First-principles data

the reaction HCOOH* → CHOH* + O* on Ru(10-15) precovered with 1.2 dmbd per nm², 1.69 nm² cell, dmbd: 2,3-dimethylbutadiene | r²SCAN+rVV10//rev-vdW-DF2 (remark: the same calculation in rev-vdW-DF2 missed its lab check on clean surfaces' barriers; any barrier to entering the layer is left out) | E_TS − E(gas-phase reactant) -0.74 eV
CH3CH2OH* → CH3CH2O* + H* on Mo(110) already carrying 5.3 × 10¹⁴ I adatoms/cm², slab area 1.12 × 10⁻¹⁴ cm² per cell | rev-vdW-DF2 (remark: this method missed its lab check on clean surfaces' barriers; the layer rearranges into a higher form than its reference, and a lower one may exist; any barrier to entering the layer is left out) | E_TS − E(gas-phase reactant) -0.32 eV
reaction Rh(CH2CHCHCH2)(Cp)* → Rh(CH2CHCCH2)(Cp)* + H* on Rh(111) precovered with 5.7 NH per nm², slab area 1.57 × 10⁻¹⁴ cm² per cell | r²SCAN+rVV10//rev-vdW-DF2 (remark: the same calculation in rev-vdW-DF2 missed its lab check on clean surfaces' barriers; the slab's lower magnetic state isn't used) | E_TS − E(gas-phase reactant) -0.24 eV | ΔE_a,app (covered − clean), with gas-phase reference states 2.44 eV